Computed values

* corundum (aluminum oxide), Mo-for-Al substitution, N↑ − N↓ equivalent to 3 μB at q = 0 and 2 μB at q = -1: HISS (remark: a lower electronic state was found; from an extrapolated curve; such barriers missed their lab check, and real ones can be far lower) classical electron capture barrier at charge 0 from the configuration coordinate diagram 0.18 eV
* Ru(0001) (clean surface), ordered monolayer of the alkyne C12H5F17 (R-C≡CH → RCC* + ½ H2, R = 1H,1H,2H,2H-perfluorodecyl), 2.65 molecules per square nanometre, with 1 in the computational cell: BEEF-vdW on rev-vdW-DF2 geometries (remark: not checked against measurements) monolayer formation energy per molecule from the uncoated substrate and the vapor (negative values favorable) -2.83 eV, bare-substrate work function 5.24 eV
* MoOF<sub>4</sub> + Si<sub>2</sub>Cl<sub>6</sub> → MoO(SiCl<sub>3</sub>)F<sub>3</sub> + SiCl<sub>3</sub>F (silylation, gas phase): ωB97M-V//ωB97X-D3(BJ) (remark: not checked against measurements) enthalpy barrier at 298 K with respect to the free reactants on the singlet potential energy surface 145.7 kJ/mol
* pristine rutile SnO<sub>2</sub>(110), etch step *Sn + *OH + HBr(g) → *Sn-Br + H2O(g) (HBr turning OH into H2O; once the site has reacted with 1 HBr), simulation box with 1.29 nm² in-plane area: RPBE//r2SCAN+rVV10 (remark: not checked against measurements; a better way to the gas may need less; sensitive to the slab's thickness) energy required to desorb the volatile reaction product 1.35 eV
* Co (Fm-3m), kink in the B step (close-packed, with a triangular microfacet) on the (111) surface, unreconstructed, from the vicinal (9 11 5) surface with kinks 6.1 Å apart and terraces 7.1 Å wide, for the Co atom with 6 neighbours within 2.94 Å: PBEsol displacement Δz from the ideal bulk site along the outward normal of the vicinal surface -0.15 Å, average bond length change relative to bulk -2.9 %, centre of the occupied d band (ε<sub>d</sub> − E<sub>F</sub>) -2.04 eV, atomic magnetic moment 1.87 Bohr magnetons
* non-crystalline Ga-Zn oxide of metal composition Ga:Zn = 2:1, Ga atom (bonded to 4 O at 1.79 to 1.89 Å), defect-free quenched configuration #6: HSE06 on r2SCAN geometries (remark: such values missed their lab check; a learned potential made the glass; the sign means little, as η is near 1) ⁷¹Ga QCC (C_Q) 15.2 MHz
* O interstitial near the amorphous HfO<sub>2</sub>/monolayer MoS<sub>2</sub> interface, d = 5.5 Å from interface 1 into a-HfO<sub>2</sub>, first shell: 1 Hf / 1 O (charge +1), 3 Hf (charge -2): HSE06+D3(BJ) (remark: one site in one model; includes a wider rearrangement of the stack; the defect moves or rebonds away from this site; its depth differs with its charge; this method missed its lab check) effective U for charge state 0 1.35 eV, effective U for charge state -1 -0.37 eV
* bare Pt(111), F atom (bonded to Pt of the surface) of adsorbed atomic F, coverage 0.94 per nm²: r2SCAN+rVV10 F–Pt bond length to the surface 1.95 Å, Δz above the uppermost heavy atom of the adsorbate-free surface 2.0 Å
* non-crystalline In–Ga–Zn oxide with [In]:[Ga]:[Zn] = 2:3:1, O atom (bonded to 2 In and 1 Ga at 1.84 to 2.17 Å), defect-free quenched configuration #8: HSE06 on r2SCAN geometries (remark: such values missed their lab check; a learned potential made the glass) ¹⁷O quadrupolar coupling constant C_Q 6.61 MHz
* gaseous IrCp(cod), name: (1,5-cyclooctadiene)(cyclopentadienyl)iridium: binary-encounter-Bethe (BEB) theory on G0W0 levels//ωB97X-D3(BJ) (remark: not checked against measurements) peak electron-impact total ionization cross section (TICS) 43.2 Å², electron energy E<sub>max</sub> at peak ionization cross section 69 eV
* amorphous InGaZnO4 (cooled at 3 K/ps), O atom (bonded to 2 In and 1 Ga; to 2 In, 1 Ga and 1 Zn without the defect; 1.50 Å from the defect) at interstitial H (charge +1; as a hydroxyl; nearest metals Zn at 2.3 Å, Zn at 2.4 Å, Zn at 2.5 Å, Ga at 2.6 Å and In at 2.9 Å): HSE06 on r2SCAN geometries (remark: such values missed their lab check; a learned potential made the glass; includes a lasting rearrangement of the glass) ¹⁷O quadrupolar coupling constant C_Q -3.61 MHz
* a free-standing (011) film of 8 cation layers cut from non-polar orthorhombic (Pbcn) HfO2, indexed on a 4.9 × 5.7 × 5.2 Å cell, with 2 H2O taken up on each face per 38 Å² cell: r2SCAN+rVV10 (remark: not checked against measurements; sensitive to the arrangement of H) interlayer relaxation between cation layers 1 and 2 relative to the bulk (numbered from the surface with the higher vacuum level) -3.1 %, interlayer relaxation between cation layers 2 and 3 relative to the bulk (numbered from the surface with the higher vacuum level) 0.5 %, interlayer relaxation between cation layers 3 and 4 relative to the bulk (numbered from the surface with the higher vacuum level) 0.7 %, interlayer relaxation between cation layers 4 and 5 relative to the bulk (numbered from the surface with the higher vacuum level) -0.5 %, interlayer relaxation between cation layers 5 and 6 relative to the bulk (numbered from the surface with the higher vacuum level) 0.7 %, interlayer relaxation between cation layers 6 and 7 relative to the bulk (numbered from the surface with the higher vacuum level) 0.5 %
* amorphous In-Ga-Zn oxide (In:Ga:Zn = 1:1:2), O atom (neighbours Zn at 1.91 Å (which has 4 O), Zn at 2.05 Å (5 O), In at 2.16 Å (5 O), In at 2.42 Å (5 O); 2.99 Å from the defect) at an O vacancy holding two H (charge 0; as two H on metals; the missing O was bonded to 2 In and 2 Zn; nearest metals Zn at 1.8 Å, In at 2.2 Å, In at 2.4 Å, Zn at 2.6 Å and Ga at 3.3 Å): r²SCAN (remark: not checked against measurements; a learned potential made the glass; with the core hole its sign may differ) initial-state contribution to the O 1s binding energy shift from the average over O atoms in the defect-free film -0.54 eV, initial-state O 1s core-level binding energy shift relative to the same atom in the defect-free structure 0.39 eV
* non-crystalline Ga-Zn oxide of metal composition Ga:Zn = 1:2, O atom (neighbours Ga at 1.85 Å (which has 4 O), Ga at 1.92 Å (4 O), Ga at 2.00 Å (4 O); 2.51 Å from the defect) at interstitial H (charge -1; as H on metal; nearest metals Zn at 1.7 Å, Ga at 1.8 Å, Ga at 2.7 Å, Zn at 2.8 Å and Zn at 3.0 Å): r²SCAN (remark: such values missed their lab check; a learned potential made the glass; usually not the lowest form at this charge; includes a lasting rearrangement of the glass) ¹⁷O quadrupolar coupling constant C_Q 5.57 MHz, EFG asymmetry parameter η 0.20
* wurtzite ZnO:Sc with 8.33% cation-site substitution and 4.17% of cation sites vacant for charge compensation, cell and ions relaxed to zero stress, one Zn<sub>42</sub>Sc<sub>4</sub>O<sub>48</sub> SQS cell, single ferroelectric domain: r2SCAN+rVV10 clamped-ion C33 284 GPa
* non-crystalline In-Zn oxide of metal composition In:Zn = 1:1, Zn atom (bonded to 4 O; 2.34 Å from the defect) at interstitial H (charge -1; as a hydroxyl; nearest metals Zn at 2.3 Å, Zn at 2.5 Å, In at 2.8 Å, Zn at 3.3 Å and In at 3.3 Å): HSE06 on r2SCAN geometries (remark: such values missed their lab check; a learned potential made the glass; it may ionize in a larger cell; metals trap two of the electrons, and in HSE06 such forms are almost never as stable as charge +1) C_Q(⁶⁷Zn) 31.6 MHz